Computed values

Crystal; Symmetry; Case; Functional; net spin magnetisation per cell [Bohr magnetons]; Highest spin moment of any atom [Bohr magnetons]
alpha-quartz GeO2; P3121; Cd substituting for Ge, 16.7% Cd; DFT (PBEsol); 2; 0.413